When tBuNH2 adsorbed on bare anatase TiO2(101) (coverage 0.86 per nm², intact) is calculated with r2SCAN+rVV10, the electronic adsorption energy ΔE_ads, exothermic negative is -1.57 eV.
When the reaction O-H* + Ru(tmm)(CO)3 → O-Ru(CO)3(tmm·H)* (Ru(tmm)(CO)3 = tricarbonyl(trimethylenemethane)ruthenium) at a full inhibitor layer of acetylacetone (enol) (bound by Hacac + OH* → C5H7O2* + H2O; 3.6 per nm²), less one molecule per cell, on amorphous Al2O3 with 7.2×10¹⁴ OH/cm² (surface cell area 1.11 nm²) is calculated with r2SCAN+rVV10 (remark: not checked against measurements; one patch of a glass that a learned potential made; the slab has a lower form), the reaction energy to the adsorbed products, relative to the separated reactants is 0.31 eV.
We ran transition-state theory on ωB97M-V//PBE0-D3(BJ) on the gas-phase reaction Ti(C5Me5)(NMe2)3 → Ti(C5Me5)H(NMe2)2 + MeN=CH2 (remark: not checked against measurements) and found that its common logarithm of the unimolecular rate coefficient in the high-pressure limit (s⁻¹), 200 °C is -10.0, its common logarithm of the unimolecular rate coefficient in the high-pressure limit (s⁻¹), 300 °C is -6.0 and its common logarithm of the unimolecular rate coefficient in the high-pressure limit (s⁻¹), 400 °C is -3.2.
When layered hexagonal (held flat) GaN with Y on 8.33% of the cation sites (clamped to the wurtzite phase's (0001) plane at -3% biaxial strain, one quasi-random Ga44Y4N48 cell) is calculated with LDA (remark: not checked against measurements), the energy above the wurtzite film is 617.3 meV per formula unit.
When wurtzite AlN with Mg on 8.33% of the cation sites and Hf on 8.33% of the cation sites ((0001) film at -2% biaxial strain, one quasi-random Al40Mg4Hf4N48 cell) is calculated with r2SCAN+rVV10, the mean basal-plane Born effective charge of Al (⊥ c) is 2.55 e, the average cc component of the Born effective charge tensor of Al is 2.70 e, the mean basal-plane Born effective charge of Mg (⊥ c) is 1.83 e, the average cc component of the Born effective charge tensor of Mg is 2.03 e, the mean basal-plane Born effective charge of Hf (⊥ c) is 3.55 e and the average cc component of the Born effective charge tensor of Hf is 3.92 e.
We ran PBE0-D3(BJ)/SMD//B3LYP-D4 on the cleavage of the Ge-H bond in Ge(GeH3)(OH)2-H (Ge cluster model) by aqueous OH⁻ (associative alternative to the lowest reaction path identified, at 1 M etchant with 3 more explicit waters) (remark: this method missed its lab check; ωB97M-V's barriers for Ge and SiGe are far above those from measured etch rates) and found that its largest free energy barrier at 25 °C measured from the reactants or any preceding minimum is 98.9 kJ/mol.
When an O atom (neighbours Ga at 1.86 Å (which has 4 O), In at 2.05 Å (5 O), In at 2.28 Å (6 O), In at 2.57 Å (6 O); 2.08 Å from the defect) at an O vacancy (charge +2; the missing O was bonded to 2 In and 1 Ga; nearest metals In at 2.0 Å, In at 2.2 Å, Ga at 2.3 Å, In at 3.6 Å and Zn at 3.8 Å) in amorphous multicomponent oxide with In, Ga and Zn cations in a mole ratio of 10:1:1 is calculated with r2SCAN (remark: such values missed their lab check; a learned potential made the glass; includes a lasting rearrangement of the glass), the ¹⁷O C_Q is 4.50 MHz and the quadrupole asymmetry parameter η is 0.42.
We ran HSE06 (relaxed in HSE06) on the self-trapped-hole peroxide state (q = +2) in a-In-Ga-Zn-O with In:Ga:Zn = 2:1:2 (on atoms within a few Å of an O site at the top of the valence band, originally bonded to Zn at 1.97 Å, Zn at 2.01 Å, In at 2.12 Å, In at 2.15 Å) (remark: a learned potential made the glass; not checked against measurements, and a related check on crystals missed; one site in one model) and found that its effective U of the defect is -0.39 eV.